Simulation summary

rutile-type TiO2–SnO2 superlattice with (001) interfaces, 1/1 cation-layer stacking, stress-free; PBEsol (remark: not checked against measurements); energy relative to 0.5 rutile TiO2 + 0.5 rutile SnO2 52.7 meV per formula unit